r2SCAN+rVV10 gives the (001) surface of NiTe7O15 (space group P1) a surface energy of 0.25 J/m2. r2SCAN gives the (11-22) face of trigonal barium zincate (BaZnO2) (space group P3_121, no. 152) a surface energy of 0.93 J/m2. r2SCAN gives the (103) surface of Cu2ZnCr8TiS16 (space group P-4m2) (remark: may be polar) a surface energy of 0.78 J/m2. r2SCAN+U predicts that monoclinic Tc4Cr2NaO5F13 (110) (space group C2, no. 5) (remark: may be polar) has a surface energy of 1.16 J/m2.